{"compound": "Dy4Ir7Ge6", "space_group": "Im-3m", "method": "DFT-r2SCAN", "plasma energy ħω_p (r2SCAN) [eV]": 2.52, "line resistivity at 8 nm linewidth and 300 K (square cross-section, r2SCAN) [μΩ cm]": 69.8, "r2SCAN electron-phonon resistivity at 77 K in the Ziman approximation [μΩ cm]": 6.74, "Drude relaxation time at room temperature (r2SCAN) [fs]": 18.0, "r2SCAN phonon-limited TCR at room temperature [% per K]": 0.361, "ρ_max/ρ_min over crystal directions in r2SCAN": 1.00}
{"compound": "Ge₂Te₃", "space_group": "C2/m, no. 12", "method": "DFT-r2SCAN", "volume per atom [Å^3/atom]": 38}
{"compound": "Zn₂InPN₄", "space_group": "Pmn2₁, no. 31", "method": "Boltzmann equation in r2SCAN", "relative coherence contribution to the lattice thermal conductivity at room temperature (BTE, r2SCAN) [%]": 0.53, "κL,max/κL,min at room temperature (r2SCAN, BTE)": 1.33, "worst-direction phonon thermal conductivity kph at room temperature (Boltzmann transport, r2SCAN) [W m⁻¹ K⁻¹]": 23.62, "average frequency-normalised phonon linewidth at room temperature (Boltzmann transport, r2SCAN) [%]": 0.91, "directionally averaged lattice thermal conductivity κL at room temperature from the r2SCAN phonon BTE [W m⁻¹ K⁻¹]": 28.81}
{"compound": "Li₄HgBi₃", "space_group": "P4/mmm, no. 123", "method": "r2SCAN+rVV10", "density ρ [g/cm^3]": 8.11, "E_hull (compound itself excluded from the hull) [meV/atom]": 27, "cohesive energy of the solid [eV/atom]": 2.25, "N(EF) [per eV per atom]": 0.31}
{"compound": "CdZn₄Te₅", "space_group": "I4̄, no. 82", "system": "temperature: 300", "method": "DFT-r2SCAN", "phonon thermal conductivity κph in the direction where it is highest, from the Boltzmann equation with r2SCAN at room temperature [W m⁻¹ K⁻¹]": 8.26, "isotopically pure average lattice thermal conductivity at room temperature (r2SCAN, BTE) [W m⁻¹ K⁻¹]": 8.19, "τ_4ph⁻¹/τ_tot⁻¹ for heat-carrying modes (r2SCAN-BTE, T = 300 K) [%]": 16.5, "mean free path above which phonons carry half of the heat at room temperature (Boltzmann transport, r²SCAN) [nm]": 192.7, "a-axis lattice thermal conductivity at room temperature (r2SCAN, phonon BTE) [W m⁻¹ K⁻¹]": 8.26, "r2SCAN lattice thermal conductivity κL in the b direction at room temperature from the phonon Boltzmann equation [W m⁻¹ K⁻¹]": 8.26}
{"compound": "Rb₂PtSb", "space_group": "Cmcm, no. 63", "system": "(110) surface plane", "method": "r2SCAN+rVV10", "surface formation energy [J m⁻²]": 0.3}
{"compound": "Cu₂GeTe₂Se", "space_group": "Imm2, no. 44", "method": "Boltzmann equation in the hybrid HSE06", "remark": "without scattering by electrons; metallic, and in good metals electrons carry most of the heat; the lattice part leaves out scattering by electrons, so may be too high", "lattice thermal conductivity anisotropy ratio κ_max/κ_min at room temperature (BTE, HSE06)": 1.11, "smallest eigenvalue of κ_lat (HSE06, phonon BTE, T = 300 K) [W m⁻¹ K⁻¹]": 5.15, "average lattice thermal conductivity at room temperature from the Boltzmann transport equation (HSE06) [W m⁻¹ K⁻¹]": 5.48}
{"compound": "Y₄Ni₃Rh", "space_group": "Pmm2, no. 25", "method": "DFT-r2SCAN", "density ρ [g/cm^3]": 6.45, "E_hull (compound itself excluded from the hull) [meV/atom]": 9, "cohesive energy of the solid [eV/atom]": 4.97, "N(EF) [per eV per atom]": 0.70}